Computed values

| Crystal | Symmetry | Theory | Calculated smallest direct band-gap energy Eg,dir [eV] |
|---|---|---|---|
| SrCaAg2P2 | P-3m1 | hybrid DFT (HSE06) | 0.96 |
| LiCaF3 | Pm-3m | hybrid DFT (HSE06) | 9.15 |
| tetragonal ScAgRb4F10 | P4/mmm | r2SCAN+rVV10 | 1.37 |
| monoclinic CsZrO5H5 | Cm | DFT (r2SCAN) | 4.62 |